When Rh on Ba's site in rhombohedral BaTiO3 (R3m) is calculated with G0W0 from r²SCAN + r²SCAN relaxation energies (remark: less sure for a partly filled d or f shell; the host's gap is unsure; not converged with the cell's size; not checked against measurements), the transition level above valence band (+2/+1) is 0.89 eV.
We ran RPBE//rev-vdW-DF2 on the reaction Al(CH3)3* → Al(CH3)2* + CH3* on Rh(111) precovered with 1.9 acac per nm² (1.57 nm² cell, acac: acetylacetonate) and found that its energy of the transition state relative to the gas-phase reactant is -0.04 eV.
When Ru on Mo's site in Mo (Im-3m) (108-site supercell) is calculated with r²SCAN, the Bader charge of Ru is -0.84 e, the shortest Ru-Mo distance is 2.75 Å, the displacement of Ru off the lattice site is 0.00 Å, the coordination number of Ru is 8, the relaxation volume is -1.8 Å³ and the isotropic value of the elastic dipole tensor is -3.1 eV.
We ran ωB97X-D3(BJ) on gaseous IrH(CH3O)(acac)(cod) (acac: acetylacetonate, cod: 1,5-cyclooctadiene) (remark: a species has a lower, rearranged form) and found that its dipole moment is 2.96 D.
When a vacancy of N next to interstitial H in h-BN (P63/mmc) (at the measured lattice, charge 0) is calculated with r²SCAN (remark: the vacancy's electrons may be shared out unevenly), the Bader charge of B (one atom 2.9 Å from the defect's centre) is 2.22 e, the Bader charge of N (one atom 2.9 Å from the defect's centre) is -2.23 e, the Bader charge of N (one atom 3.0 Å from the defect's centre) is -2.23 e, the Bader charge of N (one atom 3.1 Å from the defect's centre) is -2.21 e, the Bader charge of N (mean over 2 atoms 3.2 Å from the defect's centre) is -2.22 e and the Bader charge of B (one atom 3.4 Å from the defect's centre) is 2.23 e.
When the etch step F2(g) → F (on a further Si) + F (on the site's neighbour Ge and a further Ge), with the surface's Ge-Ge parted (the first reaction of F2 near the Si-Ge back bond of (*Ge)2(*GeF)SiF) on Si₀.₅Ge₀.₅(100)-2×1 with one F saturating the dangling bond of each dimer atom (at a site with one Si that starts bonded to F at 1.59, Ge at 2.38, Ge at 2.39 and Ge at 2.46 Å, 1.22 nm² cell) is calculated with RPBE//r²SCAN+rVV10 (remark: not checked against measurements; one random arrangement of the alloy), the adsorption energy before reaction (negative if bound) is 0.24 eV and the reaction energy (from the separated reactants to the product) is -4.50 eV.
When the reaction Si-O + HF → Si-F + H-O of one molecule with one Si-O bond in CaMgSi₂O₆ in the amorphous state (at one 1.91 Å bond picked for a low product, with the attacked Si bonded to 5 O, and the leaving O to 2 Si and 1 Mg at angles of 93° and 138° to the bond) is calculated with PBE0-D3(BJ) on r²SCAN+rVV10 geometries (remark: the same calculation in r2SCAN+rVV10 missed its lab check on reaction energies; a learned potential made the glass; other bonds change too; the search is unsure in glasses with a metal; the molecule splits at another bond first), the reaction energy (from the free gas and the empty glass, negative if favourable) is -1.27 eV.
We ran LAK on r²SCAN geometries on a Ga atom (bonded to 4 O; 3.29 Å from the defect) at interstitial H (charge -1; as H on metal; nearest metals Ga at 1.6 Å, Zn at 1.8 Å, Ga at 3.1 Å, In at 3.2 Å and Ga at 3.3 Å) in amorphous phase of In-Ga-Zn-O with 1:3:2 cation stoichiometry (remark: such values missed their lab check; a learned potential made the glass; usually not the lowest form at this charge) and found that its quadrupole coupling C_Q of ⁷¹Ga is 12.6 MHz.